DFT results

Calculations on an O atom (bonded to 2 In and 1 Ga; 3.93 Å from the defect) at interstitial H (charge -1; as H on metal; nearest metals Zn at 1.7 Å, In at 1.9 Å, Zn at 2.7 Å, In at 2.9 Å and Ga at 3.3 Å) in amorphous form of InGaZnO<sub>4</sub> with LAK on r2SCAN geometries (remark: such values missed their lab check; a learned potential made the glass; usually not the lowest form at this charge; includes a lasting rearrangement of the glass) yield a ¹⁷O quadrupolar coupling constant C_Q of 5.38 MHz.
Calculations on Hg<sub>Si</sub> in 4H-silicon carbide (Si(h) site, total magnetization 3 μ_B (q = +1) and 2 μ_B (q = 0)) with DD-r2SCAN (remark: such values missed their lab check) yield a vertical emission energy for radiative electron capture at charge state +1 of 2.50 eV, a vertical photoionization energy for electron emission from charge state 0 of 3.06 eV, a vertical emission energy for radiative capture of a hole by the defect in charge state 0 of 0.44 eV and a vertical valence-band-to-defect transition energy, initial charge +1 of 1.00 eV.
With r2SCAN-D4//ωB97X-D3(BJ), we obtain for the gas-phase dissociative electron attachment e⁻ + CuCl(C2Me2) → Cu(C2Me2) + Cl⁻ (C2Me2: 2-butyne) (remark: not checked against measurements) a thermochemical reaction threshold ΔE(0 K) of 1.60 eV.
With HSE06 on r2SCAN geometries, we obtain for a Ga atom (bonded to 4 O; 3.92 Å from the defect) at an O vacancy holding one H (charge +1; as H on metal; the missing O was bonded to 3 In; nearest metals In at 2.1 Å, In at 2.2 Å, In at 2.3 Å, In at 3.5 Å and In at 3.8 Å) in amorphous In-Ga-Zn-O (In:Ga:Zn = 10:1:1) (remark: such values missed their lab check; a learned potential made the glass) a ⁷¹Ga quadrupole coupling constant (C_Q) of 16.9 MHz.